[r2SCAN] Ca1 Pd6 Sn4 (P-6m2, #187): formation energy = -0.61 eV/atom
[r2SCAN] Ga2 Ir4 Sr3 (C2/m, #12): bulk modulus = 91 GPa
[r2SCAN] Mg6 Ni6 Sr1 (Immm, #71): plasma frequency = 3.79 eV, rms Fermi velocity = 3.88 ×10⁵ m/s, resistivity times mean free path = 14.1 ×10⁻¹⁶ Ω m², lowest plasma frequency = 3.29 eV, highest plasma frequency = 4.61 eV, resistivity times mean free path along best axis = 10.3 ×10⁻¹⁶ Ω m²
[r2SCAN] Ca2 Ga12 Pd1 (P4/mmm, #123): absorption of a small sphere in water (400 to 700 nm) = 10 μm²/μm³, absorption of a small sphere in water (700 to 1350 nm) = 4.4 μm²/μm³
[HSE06] Rb2ZnF5 (P4/mmm): sizes of the largest moments within atomic spheres (Zn) = 0.30 μB, sizes of the largest moments within atomic spheres (F) = 0.18 μB
[r2SCAN] Eu1 Ge2 K1 O6 (C2/c, #15): formation energy = -2.27 eV/atom
[r2SCAN] CaGeS2 (Pmc21): elastic constant (C44) = 15.7 GPa, elastic constant (C55) = 32.5 GPa, elastic constant (C66) = 54.2 GPa
[r2SCAN] Co1 La1 Mg1 (Cmcm, #63): volume = 24.4 Å³/atom
[r2SCAN] La3Ir2Pt2Ge4 (Immm): states at Fermi level with spin-orbit coupling = 0.53 per eV per atom
[r2SCAN+rVV10] CsGdNb6Cl18 (R3): band centre from the valence band top (filled shells, Nb 4d) = -3.21 eV, electrons per atom (filled shells, Cl 3p) = 5.3, band centre from the valence band top (filled shells, Cl 3p) = -4.38 eV
[r2SCAN] Fe1 Ni14 Ta1 (P4/mmm, #123): states at the Fermi level per eV per atom of its element (Ta 5d) = 0.44, states at the Fermi level per eV per atom of its element (Fe 3d) = 0.42, states at the Fermi level per eV per atom of its element (Ni 3d) = 1.15
[r2SCAN+rVV10] Bi2 Ca1 Pb1 Rb2 (Ibam, #72): energy above hull = 26 meV/atom, cohesive energy = 2.62 eV/atom, density = 5.55 g/cm³, formation energy with spin-orbit coupling = -0.593 eV/atom
[r2SCAN] Ca7VN6 (Pbcn): magnetic moment = 0.00 μB/atom
[r2SCAN] Hf2 Pd1 Zn6 (P-3m1, #164): nearest neighbours (Pd–Zn) = 2.49 Å, nearest neighbours (Hf–Zn) = 2.92 Å
[r2SCAN] Cu1 O24 P6 V3 (R3, #146): electrons per atom (filled shells, O 2p) = 4.9, band centre from the valence band top (filled shells, O 2p) = -3.06 eV
[r2SCAN] Cu1 F4 K1 (P21/c, #14): field gradient Vzz (K) = -1.51 ×10²¹ V/m², field gradient's asymmetry (K) = 0.93, quadrupole coupling size (K) = 2.20 MHz, highest NQR line (K) = 1.25 MHz
[r2SCAN+U] LiCu2BP2O8(OH)2 (P212121): largest spin moment within a sphere = 0.75 μB, mean spin splitting in the top 1 eV of filled states = 0.003 eV, mean spin splitting in the bottom 1 eV of empty states = 0.00 eV, best other order less best altermagnet = -0.1 meV per magnetic atom
[r2SCAN] Au8 Ga2 Ge1 (C2/m, #12): permittivity at 633 nm (ε1) = -19, permittivity at 633 nm (ε2) = 20
[r2SCAN] As3 La2 Pd4 Zn1 (P-4m2, #115): states at the Fermi level per eV per atom of its element (La 5d) = 0.60, states at the Fermi level per eV per atom of its element (La 4f) = 0.11, states at the Fermi level per eV per atom of its element (Pd 4d) = 0.27, states at the Fermi level per eV per atom of its element (Zn 3d) = 0.009, states at the Fermi level per eV per atom of its element (As 4s) = 0.041, states at the Fermi level per eV per atom of its element (As 4p) = 0.37
[r2SCAN] Ge3 Sr5 (I4/mcm, #140): elastic constant (C11) = 65.0 GPa, elastic constant (C12) = 15.4 GPa, elastic constant (C13) = 21.0 GPa, elastic constant (C33) = 49.0 GPa, elastic constant (C44) = 22.6 GPa, elastic constant (C66) = 31.5 GPa
[r2SCAN] Ag4 Al1 Ga1 (P-1, #2): quadrupole coupling size (Al) = 1.81 MHz, highest NQR line (Al) = 0.501 MHz
[HSE06] Ba3InBi3 (P63/m): computed least direct gap = 1.37 eV, computed band gap with spin-orbit coupling = 0.76 eV, computed least direct gap with spin-orbit coupling = 1.02 eV
[r2SCAN] Ag1 Ba1 F4 (I4/mcm, #140): field gradient Vzz (F) = 10.2 ×10²¹ V/m², field gradient's asymmetry (F) = 0.11
[r2SCAN] La4 Pt7 (C222, #21): permittivity at 633 nm (ε1) = 6.3, permittivity at 633 nm (ε2) = 13